DFT results

Q: What does HSE06+D3 give for a freestanding sheet of Pd₂S₃ (space group No. 59) (2-layer slab)?
A: The computed smallest direct gap is 1.464 eV.

Task: estimate the DFT-r2SCAN result for Al₄CdSb₄S(112̄0) surface (space group No. 160) (8.7 Å thin film).
Answer: computed smallest direct gap 1.559 eV